When MoReS2Te2 (space group P-6m2) is calculated with rev-vdW-DF2, the formation energy from the elements is -0.29 eV per atom.